crystal & method & reverse breakdown voltage [V] \\
\hline
2H-GaN drift region with a thickness of 40 µm and a doping level of 2 × 10¹⁵ cm⁻³ & PBE bands corrected to HSE06 with PBE electron-phonon scattering, in energy-diffusion and device equations & 3950 \\
7 µm zinc-blende AlGaN$_{2}$ layer doped at 1×10¹⁶ cm⁻³ & PBE bands corrected to HSE06 with PBE electron-phonon scattering, in energy-diffusion and device equations & 1610 \\
InP (thickness 1.1 um, dopant conc. 1E+15 cm-3) & diode avalanche simulation with ionisation coefficients from HSE06-matched PBE bands and PBE phonons & 50.3 \\